DFT results

Q: What does SOGGA11-X give for monoclinic CaSe2 in C2/c?
A: The computed smallest direct gap is 3.321 eV.

Q: What does PBEsol0 give for PbZnS2 in R-3m?
A: The computed smallest direct gap is 2.008 eV.

Task: estimate the DD-r2SCANH result for tetragonal ZnBeSe2 in I-42d (+1.5% shear strain between [110] and [001]).
Answer: computed smallest direct gap 4.034 eV

Task: estimate the evGW0@PBEsol result for monoclinic ordered Al2Se1.5S1.5 in Cm (+1% uniaxial strain along [001], other dimensions held).
Answer: computed smallest direct gap 2.723 eV

Task: estimate the HISS result for InGa4As2Sb3 in Imm2 (+1% biaxial strain in the (001) plane).
Answer: computed smallest direct gap 0.807 eV, energy relative to the unstrained cell 1.750 meV/atom and mean in-plane stress, positive in tension 1.028 GPa

Task: estimate the RS-DDH result for monoclinic Ag2PbBr4 in C2/m.
Answer: computed smallest direct gap 4.213 eV

Task: estimate the HISS result for orthorhombic BaSb2O6 (barium metaantimonate) in Pbam.
Answer: computed smallest direct gap 4.620 eV, hole mass (harmonic mean over directions) 1.382 m_e, shear modulus (Hill average) 89.18 GPa, Young's modulus (Hill average) 224.3 GPa, Poisson's ratio (Hill average) 0.258 and longitudinal speed of sound in a polycrystal 6.438 km/s

Task: estimate the DD-PBE0+SOC result for rhombohedral ordered Mg0.5Cd0.5Se in R3m (on the lattice of MgZnSe2).
Answer: computed smallest direct gap 2.745 eV